## MgRuPdSn (F$\bar{4}$3m, #216), Ru-99 Mossbauer data
r²SCAN results
isomer shift against Ru metal (Ru): -0.73 mm/s
quadrupole coupling (Ru): 0.00 mm/s

## Sc$_{4}$AuZn$_{3}$ (P4/mmm, #123)
r²SCAN results
reflectance (450 nm): 42 %
reflectance (550 nm): 46 %
reflectance (633 nm): 49 %
reflectance (650 nm): 50 %